With r²SCAN, we obtain for Fe$_{4}$GaTi (F$\bar{4}$3m, cubic) a shear modulus of elasticity of 84.4 GPa, a Young modulus of 213 GPa, a negative ratio of transverse to axial strain of 0.26, a calculated density of 7.39 g cm⁻³, a K of 149 GPa and an A$_{U}$ of 0.18.
Calculations on the Mössbauer signal from 99Ru nuclei in Cr$_{3}$Rh$_{2}$Ru (P4/mmm, tetragonal) with r²SCAN yield a Ru Mössbauer isomer shift with respect to ruthenium metal of 0.08 mm/s, an eQV_zz(Ru) of 0.16 mm/s, a ruthenium electric field gradient (V$_{zz}$) of 2.11 ×10²¹ V/m² and a quadrupole asymmetry parameter for ruthenium of 0.00.
Calculations on La2SnO5 (Pbam) with r²SCAN yield a mean atomic volume of 13.6 Å³ per atom.
With r²SCAN, we obtain for HfMg$_{2}$Zr (P4mm, tetragonal) a hafnium electric field gradient (V$_{zz}$) of -1.72 ×10²¹ V/m², a quadrupole asymmetry parameter for hafnium of 0.00, a magnitude of the Hf quadrupole coupling constant of 140 MHz, a highest Hf NQR frequency of 30.0 MHz, a zirconium electric field gradient (V$_{zz}$) of -2.83 ×10²¹ V/m² and a quadrupole asymmetry parameter for zirconium of 0.00.